DFT results

gaseous ZnMe(vinyl), name: methyl(vinyl)zinc / binary-encounter-Bethe (BEB) theory on Hartree-Fock orbitals with an ωB97M-V threshold (remark: not checked against measurements) / total ionization cross section at an incident electron energy of 10 eV 0.0730 Å² / total ionization cross section at an incident electron energy of 12 eV 0.682 Å² / total ionization cross section at an incident electron energy of 15 eV 1.86 Å² / total ionization cross section at an incident electron energy of 20 eV 4.16 Å² / total ionization cross section at an incident electron energy of 30 eV 7.42 Å² / total ionization cross section at an incident electron energy of 50 eV 10.1 Å²
Au-doped Σ9 (114)[1-10] symmetric tilt grain boundary in bcc Mo, one solute atom per 0.84 nm² / RPBE (remark: only its sign in r2SCAN was checked against measurements) / Rice-Wang change in work of separation per solute atom, solute left in its as-cleaved position (negative if embrittling) -0.92 eV
cobalt at the Σ7 twist grain boundary on the (0001) plane of hcp ruthenium, substituting for Ru, 2.26 solute atoms per nm² / r2SCAN + Landauer transport (remark: this method missed its lab check on pure metals' clean boundaries; what a magnetic solute adds depends strongly on the functional; the functionals differ on the solute's moment; may not be converged) / solute-induced increase in specific grain boundary resistance 0.016 fΩ m² / resistance–area product (RA) 0.643 fΩ m² / average probability of electron reflection 52.0 % / G/A (Landauer) 0.8088 ×10¹⁵ S/m²
amorphous In-Ga oxide (In:Ga = 1:5), O atom (bonded to 1 In and 2 Ga; 2.77 Å from the defect) at an O vacancy (charge +2; the missing O was bonded to 3 Ga; nearest metals Ga at 1.7 Å, Ga at 2.1 Å, Ga at 2.2 Å, Ga at 2.4 Å and Ga at 3.2 Å) / LAK on r2SCAN geometries (remark: such values missed their lab check; a learned potential made the glass) / electric quadrupole coupling constant C_Q of the O-17 nucleus 3.92 MHz
initially unpassivated silver (100) surface with bromine adsorbed to an areal density of 3.0 atoms/nm², reaction Br(g) → Br(surface), 1.33 nm² cell / rev-vdW-DF2//r2SCAN+rVV10 (remark: r2SCAN+rVV10 missed its lab check) / mean reaction energy between zero coverage and this coverage -2.99 eV
SiH2Cl2 adspecies on the Si termination of tetragonal WSi2(112) / r2SCAN+rVV10//rev-vdW-DF2 (remark: the same calculation in rev-vdW-DF2 missed its lab check) / ΔE_ads (negative for stable adsorption) -0.39 eV / formation energy relative to HCl(g), SiH4(g) and H2(g) -2.05 eV
complex of Ga(CH3)2I with Al(CH3)I2 formed when Ga(CH3)3 and AlI3 exchange ligands in the gas phase, singlet / ωB97M-V//ωB97X-D3(BJ) (remark: not checked against measurements) / H_rel (298 K, separated reactants as zero) -132.2 kJ mol⁻¹
the gas-phase dissociative electron attachment e⁻ + AlMe(NH2) → AlMe + NH2⁻ / CCSD(T)//ωB97X-D3(BJ) (remark: not checked against measurements) / thermodynamic threshold (T = 0 K) 2.22 eV
amorphous InGaZnO4, Ga atom (bonded to 4 O; 2.98 Å from the defect) at an O vacancy (charge +2; the missing O was bonded to 3 In and 1 Zn; nearest metals In at 2.1 Å, Zn at 2.2 Å, In at 2.4 Å, In at 2.9 Å and Ga at 3.0 Å) / DFT-r2SCAN (remark: such values missed their lab check; a learned potential made the glass) / C_Q(⁷¹Ga) -14.4 MHz / asymmetry parameter η of the electric field gradient tensor 0.50
3C-SiC, Cd_Si, charge +1, 3 unpaired electrons, no free-carrier scattering, 1e20 defects/cm³ / HSE06 (partly with r2SCAN force constants) + T-matrix and Boltzmann transport (remark: the same calculation in r2SCAN missed its lab check on dopants that give free carriers; the defect's scattering is probably a little low; leaves out scattering by the defect's spin or reorientation; from a small supercell, whose images affect the defect strongly) / average rate of phonon scattering by defects at 2 THz from bond-stiffness changes alone 0.27 ns⁻¹ / average rate of phonon scattering by defects at 3 THz from bond-stiffness changes alone 1.5 ns⁻¹ / average rate of phonon scattering by defects at 4 THz from bond-stiffness changes alone 5.7 ns⁻¹ / average rate of phonon scattering by defects at 6 THz from bond-stiffness changes alone 85 ns⁻¹ / average rate of phonon scattering by defects at 8 THz from bond-stiffness changes alone 140 ns⁻¹ / average rate of phonon scattering by defects at 12 THz from bond-stiffness changes alone 80 ns⁻¹
gaseous W(NtBu)2(OMe)2 / PBE0-D3(BJ) / d_W-N (central atom-ligand bond) 1.748 Å / d_W-O (central atom-ligand bond) 1.887 Å / IAO charge on the central W 1.64 e / Bader partial charge on the W centre 2.70 e
amorphous In-Ga-Zn oxide (In:Ga:Zn = 1:3:2), Ga atom (bonded to 4 O; 3.62 Å from the defect) at interstitial H (charge +1; as a hydroxyl; nearest metals Ga at 2.3 Å, Zn at 2.7 Å, In at 2.7 Å, Ga at 2.9 Å and In at 2.9 Å) / HSE06 on r2SCAN geometries (remark: such values missed their lab check; a learned potential made the glass; the sign means little, as η is near 1) / C_Q(⁷¹Ga) 15.0 MHz
reaction Mo(HN(CH3)2)N* → MoN* + HN(CH3)2* on Mo/N-terminated β-Mo2N(001) / harmonic transition-state theory on r2SCAN+rVV10//rev-vdW-DF2 (remark: the same calculation in rev-vdW-DF2 missed its lab check on barriers; the program warned about an electronic state) / base-10 logarithm of the forward reaction rate constant in s⁻¹ at 200 °C 1.4 / base-10 logarithm of the forward reaction rate constant in s⁻¹ at 300 °C 3.5 / base-10 logarithm of the forward reaction rate constant in s⁻¹ at 400 °C 4.9
hydrogen-terminated silicon (111) with one hydrogen atom on every surface atom, band of the C-H stretch of CH2 bonded to C and N (the lower in wavenumber of 2 such; 3 modes per cell) at the reacting site after the step Si-H* + Hf(NEtMe)4 → Si-Hf(NEtMe)3* + HNEtMe, 1.2 nm² cell / r2SCAN+rVV10 (remark: the product may have lower forms) / intensity-weighted centroid of the harmonic frequencies 2943 1/cm / anharmonic frequency (Morse estimate) 2808 1/cm / harmonic frequency ω of the deuterated analog (D for H) 2148 1/cm
Zr-doped o-HfO2 (Pca2₁) at 25% of the cation sites, with the dopants layered in successive adjacent cation planes perpendicular to b, stress-free, Hf24Zr8O64 cell / DFT (LDA) (remark: not checked against measurements) / ε_∞ (mean) 5.25
one Ni atom on free-standing graphene with a single C vacancy under 2% biaxial tensile strain / RPBE on r2SCAN+rVV10 geometries (remark: the same calculation in r2SCAN+rVV10 missed its lab check) / depth of the deepest binding site below the free-atom energy (positive if bound) 6.43 eV / energy at the top of the pass-through barrier, relative to the atom far from the sheet -4.79 eV / energy of the lowest-energy site referenced to the adatom on the pristine sheet -5.46 eV / transition-state energy for passing through the sheet, relative to an adatom on the pristine sheet -3.81 eV